HSE06 (partly with r2SCAN force constants) + T-matrix and Boltzmann transport run on zinc-blende indium arsenide, point defect Sn_As, q = +1, S = 2/2, without phonon–carrier scattering, n_def = 1×10²⁰ cm⁻³ (remark: the same calculation in r2SCAN missed its lab check on dopants that give free carriers; the defect's scattering is probably a little low; leaves out scattering by the defect's spin or reorientation; rough, as its electronic state depends on the k-points) finished: loss of lattice thermal conductivity (LTC) at room temperature = 53 %, increase in inverse thermal conductivity at room temperature = 42 m K/kW
PBEsol (partly with r2SCAN force constants) + T-matrix and Boltzmann transport run on alpha-Ga2O3 in R-3c, Zn on Ga's site, charge +1, 2 unpaired electrons, no free-carrier scattering, 1e20 defects/cm³, averaged over directions (remark: the same calculation in r2SCAN missed its lab check on dopants that give free carriers; the defect's scattering is probably a little low; leaves out scattering by the defect's spin or reorientation; the change in the bonds probably reaches beyond the atoms calculated; sensitive to a small gap between the defect's levels) finished: loss of lattice thermal conductivity (LTC) at room temperature = 7.7 %, increase in inverse thermal conductivity at room temperature = 5.5 m K/kW